As measured, Ta (bcc, Im-3m) has a mean surface energy of 2.9 J/m² (value for 0 K). EAM (force field) gives bcc Ta (0 0 1) (6.6 Å thick film) a specific surface energy of 2.26 J m-2.
PBE gives monoclinic C6Ta5V (1 0 0) [C2/m] (19.8 Å thick film) (remark: doubtful: it includes the strain energy of another functional's geometry) a specific surface energy of 1.32 J m-2.
As measured, Au (Fm-3m) has a mean surface energy of 1.37 J/m² (in ultra high vacuum or helium). LDA predicts that Au (0 0 1) (12.2 Å thick film) (remark: doubtful: it includes the strain energy of another functional's geometry) has a specific surface energy of 1.37 J m-2.
r²SCAN predicts that the (010) surface of PtNiSi2 [Pmc21] (5.9 Å film) (remark: doubtful: it includes the strain energy of another functional's geometry) has a specific surface energy of 2.15 J m-2.
PBE gives orthorhombic CMo2 (0 1 0) [Pbcn] (9.1 Å thick film) a specific surface energy of 2.98 J m-2.
PBEsol gives cotunnite-type S2Th (0 0 1) (12.8 Å thick film) a specific surface energy of 0.72 J m-2.
CHGNet 0.3.0 (machine-learned potential) gives the (10-10) surface of In2AlP3 [P-3m1] (6.5 Å film) a specific surface energy of 0.11 J m-2.
PBEsol predicts that orthorhombic CuSn4 (1 1 0) [Ccce] (5.6 Å thick film) has a specific surface energy of 0.48 J m-2.
PBEsol gives the (11-20) surface of Pt2NiCuAl5 [P3m1] (6.1 Å film) a specific surface energy of 1.47 J m-2.
MACE-MPA-0 (machine-learned potential) gives the (0001) surface of EuCd2As2 [P-3m1] (7.1 Å film) a specific surface energy of 0.47 J m-2.
MACE-MPA-0 (machine-learned potential) predicts that orthorhombic NiPdSi2 (1 1 0) [Pmm2] (11.4 Å thick film) has a specific surface energy of 0.89 J m-2.
PBE gives orthorhombic IrPtSi2 (1 0 0) [Pmn21] (5.3 Å thick film) (remark: doubtful: it includes the strain energy of another functional's geometry) a specific surface energy of 1.94 J m-2.